First-principles data

formula & space group & system & theory & mean distance from P to 4 Ga neighbours (for the defect's P) [Å] \\
\hline
wurtzite GaN & P6$_3$mc & complex of a P atom occupying a N lattice site and a N-site vacancy (P$_{N}$–V$_{N}$), q = +1, point group C1 & HSE06 at r2SCAN's lattice & 2.219 \\